Computed values

We ran HSE06 ΔSCF on r2SCAN+rVV10 geometries on a Si atom (in C3H9Si; bonded to 3 C, and to O of the surface) of the adsorbed product of the step O-H* + SiMe3Cl → O-SiMe3* + HCl on α-cristobalite SiO2(101) with 4.9 single silanols per nm² (coverage 0.61 per nm²) (remark: not checked against measurements; the product may have lower forms) and found that its Si 2p3/2 core-level shift with respect to Si bound to 3 C and Cl in gaseous trimethylchlorosilane is -0.50 eV.
When a Si atom (in Cl2HSi; bonded to H and 2 Cl, and to O of the surface) of reacted SiHCl3 (split into Cl2HSi (on Al and O) and Cl (on Al)) on clean (0001) face of Al2O3 in the alpha phase (0.73 nm⁻² coverage) is calculated with r2SCAN ΔSCF on r2SCAN+rVV10 geometries (remark: not checked against measurements; other products may be lower), the Si 2p3/2 binding energy shift vs. gaseous SiHCl3 (reference Si bonded to H and 3 Cl) is -1.07 eV, the initial-state part of the Si 2p3/2 shift (relative to Si bonded to H and 3 Cl in gaseous SiHCl3) is -0.15 eV and the final-state (screening) part of the Si 2p3/2 shift (relative to Si bonded to H and 3 Cl in gaseous SiHCl3) is -0.92 eV.